Calculated properties

## Mg₂Sc₂Ni intermetallic [Fmmm, No. 69]
r2SCAN+rVV10 results
computed energy gap: 0.00 eV

## ZrAgGa2 [P4/mmm]
sX-LDA results
computed energy gap: 0.00 eV

## MgCd₂ZnTe₄ (magnesium cadmium zinc telluride) [Pmm2, No. 25]
B1WC results
computed energy gap: 1.95 eV

## Te₄O₉ [R-3, No. 148]
HSE06+D3(BJ) results
computed energy gap: 3.57 eV